Simulation summary

Crystal	Symmetry	Method	Pressure coefficient of the band gap dE_g/dP [meV/GPa]	Computed band gap volume deformation potential [eV]	Computed slope of the minimum direct gap vs. ln(V/V_0) [eV]	Bulk modulus (K) [GPa]
Cs2SnS3	C2/m, monoclinic	r2SCAN+rVV10	62.5	-1.05	-1.05	16.7